Relaxed structures from a DFT study of SiH3 adsorbed on Si-terminated MnP-type RhSi(011) (axes b < a < c) precovered with 10.1 F per nm²

They can include metastable forms and reference structures, such as a clean host or a free molecule. Learned potentials proposed many of the starting structures, and made any amorphous part.

A slab (F16H3Rh48Si49), relaxed in rev-vdW-DF2 with the first 48 atoms held:
116
Lattice="13.2151 0 0 -5.5688 11.9845 0 0 0 22.5" pbc="T T F"
Si 12.645 1.027 6
Si 5.431 1.414 6
Si 7.949 4.023 6
Si 0.735 4.41 6
Si 3.253 7.019 6
Si 9.255 7.406 6
Si -1.443 10.016 6
Si 4.559 10.403 6
Rh 10.353 0.718 6.726
Rh 1.421 2.201 6.726
Rh 5.657 3.714 6.726
Rh 9.94 5.197 6.726
Rh 0.961 6.71 6.726
Rh 5.244 8.194 6.726
Rh -3.735 9.707 6.726
Rh 0.548 11.19 6.726
Rh 3.475 0.243 6.992
Rh 7.711 1.756 6.992
Rh -1.221 3.239 6.992
Rh 3.015 4.752 6.992
Rh 7.298 6.235 6.992
Rh -1.681 7.748 6.992
Rh 2.602 9.231 6.992
Rh 6.838 10.744 6.992
Si 3.701 2.543 7.718
Si 9.702 2.93 7.718
Si -0.995 5.539 7.718
Si 5.006 5.926 7.718
Si 7.524 8.535 7.718
Si 0.31 8.922 7.718
Si 2.828 11.531 7.718
Si -4.386 11.918 7.718
Si 0.161 2.173 8.795
Si 6.162 2.559 8.795
Si 8.68 5.169 8.795
Si 1.466 5.556 8.795
Si 3.984 8.165 8.795
Si -3.23 8.552 8.795
Si -0.712 11.161 8.795
Si 5.289 11.548 8.795
Rh 6.848 0.35 9.521
Rh 11.084 1.863 9.521
Rh 2.152 3.346 9.521
Rh 6.388 4.859 9.521
Rh -2.544 6.343 9.521
Rh 1.692 7.856 9.521
Rh 5.975 9.339 9.521
Rh -3.004 10.852 9.521
Rh 8.427 2.917 9.73
Rh 8.056 7.389 9.715
Rh -0.948 8.924 9.707
Rh 4.219 1.383 9.751
Rh -0.461 4.391 9.774
Rh 3.752 5.925 9.795
Rh 3.342 10.376 9.787
Rh 7.572 11.928 9.76
Si 9.13 0.731 10.48
Si 1.933 1.093 10.511
Si 4.447 3.692 10.513
Si 10.437 4.083 10.461
Si -0.263 6.711 10.458
Si 5.753 7.084 10.485
Si 8.258 9.695 10.466
Si 1.054 10.111 10.51
Si 2.24 6.644 11.618
Si -2.401 9.774 11.625
Si 5.556 0.466 11.67
Si 11.553 0.702 11.697
Si 0.92 3.295 11.663
Si 6.984 3.769 11.702
Si 9.457 6.399 11.685
Si 4.65 9.428 11.665
Rh 7.553 1.478 12.116
Rh 3.274 0.066 12.15
Rh 11.803 3.033 12.234
Rh 7.1 6.181 12.173
Rh -1.617 7.526 12.177
Rh 6.793 10.435 12.167
Rh 2.941 4.438 12.271
Rh 2.227 8.848 12.283
Rh 0.58 0.99 12.419
Rh 9.275 4.187 12.417
Rh 0.29 5.46 12.369
Rh 8.886 8.641 12.447
Rh -0.214 10.168 12.401
Rh 4.062 11.593 12.415
Rh 5.05 2.761 12.509
Rh 4.454 7.134 12.59
Si 5.258 5.006 13.344
Si -1.986 5.333 13.255
Si 6.594 8.255 13.275
Si 0.259 8.073 13.667
Si -4.505 10.781 13.677
F -2.963 11.288 14.167
F 1.539 2.046 14.329
Si 2.697 3.234 14.28
H 4.157 7.19 14.303
Si 7.47 0.963 14.376
F 0.718 6.657 14.415
Si 3.235 8.586 14.388
Si 11.557 2.47 14.499
F 8.86 0.177 14.765
F 3.946 2.311 14.784
F -2.125 5.564 14.841
H 4.186 9.661 14.799
F 0.786 11.859 14.798
F 11.804 0.924 14.871
F 5.465 4.911 14.938
F 6.552 8.295 14.883
F 10.062 2.765 15.014
F -0.176 8.896 14.99
F 8.108 10.688 15.158
F 7.312 2.134 15.443
F -0.686 3.264 15.484
F 2.336 4.15 15.53
H 2.478 8.133 15.588

A slab (F16Rh48Si48), relaxed in rev-vdW-DF2 with the first 48 atoms held:
112
Lattice="13.2151 0 0 -5.5688 11.9845 0 0 0 22.5" pbc="T T F"
Si 12.645 1.027 6
Si 5.431 1.414 6
Si 7.949 4.023 6
Si 0.735 4.41 6
Si 3.253 7.019 6
Si 9.255 7.406 6
Si -1.443 10.016 6
Si 4.559 10.403 6
Rh 10.353 0.718 6.726
Rh 1.421 2.201 6.726
Rh 5.657 3.714 6.726
Rh 9.94 5.197 6.726
Rh 0.961 6.71 6.726
Rh 5.244 8.194 6.726
Rh -3.735 9.707 6.726
Rh 0.548 11.19 6.726
Rh 3.475 0.243 6.992
Rh 7.711 1.756 6.992
Rh -1.221 3.239 6.992
Rh 3.015 4.752 6.992
Rh 7.298 6.235 6.992
Rh -1.681 7.748 6.992
Rh 2.602 9.231 6.992
Rh 6.838 10.744 6.992
Si 3.701 2.543 7.718
Si 9.702 2.93 7.718
Si -0.995 5.539 7.718
Si 5.006 5.926 7.718
Si 7.524 8.535 7.718
Si 0.31 8.922 7.718
Si 2.828 11.531 7.718
Si -4.386 11.918 7.718
Si 0.161 2.173 8.795
Si 6.162 2.559 8.795
Si 8.68 5.169 8.795
Si 1.466 5.556 8.795
Si 3.984 8.165 8.795
Si -3.23 8.552 8.795
Si -0.712 11.161 8.795
Si 5.289 11.548 8.795
Rh 6.848 0.35 9.521
Rh 11.084 1.863 9.521
Rh 2.152 3.346 9.521
Rh 6.388 4.859 9.521
Rh -2.544 6.343 9.521
Rh 1.692 7.856 9.521
Rh 5.975 9.339 9.521
Rh -3.004 10.852 9.521
Rh 4.215 1.382 9.738
Rh 8.422 2.914 9.741
Rh -0.474 4.381 9.741
Rh 3.723 5.901 9.735
Rh 8.059 7.385 9.713
Rh -0.935 8.934 9.738
Rh 3.357 10.392 9.757
Rh 7.58 11.931 9.755
Si 5.76 7.069 10.434
Si 9.131 0.734 10.508
Si 1.933 1.104 10.513
Si 4.443 3.693 10.513
Si 10.433 4.084 10.466
Si -0.25 6.702 10.471
Si 8.255 9.69 10.472
Si 1.071 10.089 10.502
Si 5.561 0.516 11.648
Si -2.435 9.771 11.623
Si 11.588 0.732 11.666
Si 0.913 3.337 11.656
Si 6.99 3.766 11.707
Si 9.439 6.398 11.699
Si 2.221 6.726 11.673
Si 4.656 9.496 11.732
Rh 3.287 0.076 12.136
Rh 2.364 8.996 12.141
Rh 7.571 1.467 12.16
Rh -1.413 3.057 12.238
Rh 7.101 6.174 12.166
Rh -1.677 7.508 12.169
Rh 6.803 10.469 12.158
Rh 2.954 4.507 12.258
Rh 0.594 1.025 12.421
Rh 9.283 4.187 12.431
Rh 0.297 5.496 12.38
Rh 4.495 7.148 12.362
Rh -0.232 10.149 12.422
Rh 5.046 2.784 12.522
Rh 8.844 8.647 12.47
Rh 4.119 11.679 12.465
Si 5.207 5.056 13.297
Si -1.968 5.335 13.269
Si 6.502 8.268 13.254
Si -4.509 10.794 13.682
Si -0.328 8.241 13.905
F -2.967 11.306 14.163
Si 7.387 0.561 14.292
F 1.52 2.117 14.316
Si 2.638 3.345 14.279
F 0.726 11.299 14.4
Si 11.417 2.406 14.466
F 1.044 7.644 14.514
F 11.624 0.844 14.802
F 3.9 2.475 14.831
F 6.327 8.373 14.847
F 3.162 11.756 14.795
F 9.883 2.677 14.902
F 5.348 5.071 14.899
F -2.1 5.534 14.864
F -1.075 8.768 15.216
F 8.104 10.708 15.163
F 6.973 1.492 15.514
F -0.884 3.143 15.544
F 2.186 4.264 15.497
